Simulation summary

When Pr2VSbO8(100) surface in I-4m2, #119 (slab: large) is calculated with r2SCAN meta-GGA, the H2O adsorption energy with the functional used in this calculation is -0.85 eV, the NH3 adsorption energy with the functional used in this calculation is -0.94 eV and the adsorption energy difference (H2O minus NH3) with the functional used in the calculation is 0.08 eV. We ran r2SCAN+rVV10 on RbLiSnO2(001) surface in C2/m, #12 and found that its H2O adsorption energy with the functional used in this calculation is -0.81 eV. When Rb2Pd(BrO3)6(10-11) surface in R-3, #148 is calculated with r2SCAN meta-GGA, the H2O adsorption energy with the functional used in this calculation is -0.56 eV. When SrNi4O8(0001) surface in R-3m, #166 is calculated with r2SCAN meta-GGA, the H2O adsorption energy with the functional used in this calculation is -1.45 eV. When SrTeO4(010) surface in Pbcn, #60 is calculated with r2SCAN meta-GGA, the H2O adsorption energy with the functional used in this calculation is -0.98 eV. We ran r2SCAN+rVV10 on AgHg2BSe4(110) surface in I-4, #82 (slab: large) and found that its H2O adsorption energy with the functional used in this calculation is -0.68 eV. We ran r2SCAN meta-GGA on spinel Lu2MgS4(100) surface and found that its H2O adsorption energy with the functional used in this calculation is -1.48 eV. We ran r2SCAN+rVV10 on pyrochlore La2Hf2O7(110) surface in Fd-3m, #227 and found that its H2O adsorption energy with the functional used in this calculation is -1.12 eV.